First-principles data

XeF2 on θ-TaN(0001) with a full NH layer in place of the next N layer, coverage 1.12 per nm², reacted: split into Xe (unbound) and 2 × HF (with H from the surface, unbound), 2 Xe-F bonds opened by r2SCAN+rVV10 (remark: an idealized termination) -> net Bader charge on the adsorbate's original atoms -1.53 e, work function change on adsorption 1.84 eV